Simulation summary

1. trigonal Bi2STeH2 in P-3m1, trigonal: HSE06 density of states within about 0.2 eV of the Fermi energy 0.024 states/eV per atom